SeF in #1 / r2SCAN+rVV10 / CBM effective mass 0.41 m_0
Sc₈C₃NS₃ in #166 / r2SCAN / number of 3p electrons per sulfur atom in filled states 4.8 / S 3p-band center vs. EF (occupied states) -4.74 eV